DFT results

Bi-doped Si(001) with −2% applied strain in Sb ambient (Δμ_Sb = −0.35 eV) was studied in LDA, where its surface energy equals 0.843 J/m², its clearing potential equals -0.862 eV and its distance to a phase boundary equals 0.51 eV.

Ge in Si(001) at −4% strain under Te at Δμ = −0.42 eV was studied in r2SCAN, where its surface energy equals 0.696 J/m², its clearing potential equals -1.07 eV, its distance to a phase boundary equals 0.65 eV and its segregation energy equals -0.0213 eV.